Calculated properties

LDA predicts that ordered AlP₀.₅As₀.₅ in P3m1, no. 156 (at 2 GPa) has a mean atomic volume of 20.7 Å³/atom.

PET-OMat-S (machine-learned potential) predicts that MnCo₆Pt in P4/mmm, no. 123 ([110] axis strained uniaxially by +1%) has a mean atomic volume of 11.8 Å³/atom.